Calculated properties

Crystal & Symmetry & System & Theory & Remark & Result \\
\hline
ZnAsS & Pnma, no. 62 & - & PBEsol & - & E_f -0.27 eV atom⁻¹ \\
TaNbTe8 & P422, no. 89 & - & PBE & doubtful & polycrystalline shear modulus in the Voigt-Reuss-Hill approximation 19.48 GPa; Hill-averaged Young's modulus 48.71 GPa; elastic constant C11 62.30 GPa; elastic constant C12 25.86 GPa; elastic constant C13 7.45 GPa; elastic constant C33 86.91 GPa \\
wurtzite BP & P63mc, no. 186 & - & r2SCAN+D4 & - & ω_max(Γ) of the simulation cell 823.7 1/cm \\
Pt4Tl2Bi3I3 & Cm, no. 8 & ultrathin sheet, 2 layers & LDA & doubtful & CBM depth below vacuum 4.08 eV \\